Simulation summary

Task: estimate the r²SCAN on r²SCAN+rVV10 geometries result for an unsupported 6-cation-layer Hf0.5Zr0.5O2 (101) slab cleaved from the tetragonal P42/nmc phase (indexed on a 3.6 × 3.6 × 5.2 Å cell, Hf and Zr in alternate planes, bare, doped with 1 Ge for Hf per 45 Å² cell, dopants in the middle layers) (remark: not checked against measurements).
Answer: ΔE_sol(Ge) (rutile GeO2 in, monoclinic HfO2 out) 0.109 eV per Ge and size of the change in the vacuum-level discontinuity caused by doping 0.03 eV

Task: estimate the r2SCAN result for a Zn atom (neighbours O at 1.94, 1.99, 2.01 and 2.09 Å; H at 2.18 Å; nearest metal Zn at 2.69 Å; 2.18 Å from the defect) at interstitial H (charge 0; as H on metal; nearest metals Zn at 1.9 Å, Zn at 2.2 Å, Zn at 2.7 Å, Zn at 2.7 Å and Zn at 2.9 Å) in amorphous In-Zn oxide (In:Zn = 1:3) (remark: a learned potential made the glass; the isotropic part lacks core polarization; this form is never the stable one in HSE06).
Answer: isotropic ⁶⁷Zn hyperfine coupling constant -26.0 MHz, ⁶⁷Zn hyperfine tensor eigenvalue closest to zero -23.6 MHz, principal ⁶⁷Zn HFCC (middle in magnitude) -25.6 MHz and largest-magnitude principal value of the ⁶⁷Zn hyperfine tensor -28.7 MHz

Task: estimate the rev-vdW-DF2 result for F(ads) as an atomic adsorbate on Si-terminated CoSi2(111).
Answer: ΔZPE of adsorption 0.05 eV, net Bader charge of the adsorbate -0.86 e, adsorbate-induced work function change, one adsorbate per 1.12 nm² 0.22 eV and largest harmonic frequency of the adsorbed species 609 1/cm

Task: estimate the r²SCAN-D4//PBE0-D3(BJ) result for the gas-phase reaction Si(tBu)(NMe2)3 → SiH(NMe2)3 + Me2C=CH2 (remark: not checked against measurements).
Answer: Δ‡H at 298 K (one step) 334.9 kJ mol⁻¹

Task: estimate the rev-vdW-DF2 result for the surface reaction SiF3CH3_ads → CH3_ads + SiF3_ads on tetragonal WSi2(112), Si termination (remark: not checked against measurements).
Answer: energy of reaction with all species adsorbed separately -0.93 eV

Task: estimate the HSE06-D3(BJ)//r²SCAN+rVV10 result for the reaction SiH3* → SiH* + H2(g) (elimination from an adsorbed fragment; the group's H leaves with one of its own H atoms) at two bonded surface atoms (Ge-SiH3 and Ge-H) on otherwise H-covered Si(110) (1.25 nm² cell) (remark: not checked against measurements).
Answer: reaction energy with products at infinite separation 2.06 eV, reaction energy with products still adsorbed 1.96 eV and energy of desorption of the gaseous product 0.10 eV

Task: estimate the PBEsol result for a titanium substitutional in body-centered cubic Ta (remark: this method missed its lab check).
Answer: formation energy change ΔE_form for a -1.5% hydrostatic change in cell volume -25 meV, formation energy change ΔE_form for a +1.5% hydrostatic change in cell volume 21 meV, change in defect formation energy at -2% biaxial strain in the (110) plane -46 meV, change in defect formation energy at +2% biaxial strain in the (110) plane 15 meV, change in defect formation energy at -1% strain under uniaxial stress along [100] -6 meV and change in defect formation energy at +1% strain under uniaxial stress along [100] 3 meV

Q: What does TASK give for a missing Si atom close to the Si4O5N2/Si(001) heterointerface (1.8 Å from interface 2 into the Si, bonded to 4 Si atoms) (remark: one site in one model; includes a wider rearrangement of the stack; not converged with the cell's size; the same calculation in HSE06 missed its lab check)?
A: The ε(0/-1) − E_VBM, Si is 0.27 eV.